Within r²SCAN, Si on Hf's site in monoclinic HfO2 (P21/c) (net spin 1 μB at charge +1 and 0 μB at charge 0) (remark: the host also self-traps holes; from an extrapolated curve; such barriers missed their lab check, and real ones can be far lower) is found to have a classical barrier for hole capture at charge state 0 (configuration-coordinate diagram) of 0.19 eV and an Eb (Marcus), hole capture, q = 0 of 0.23 eV.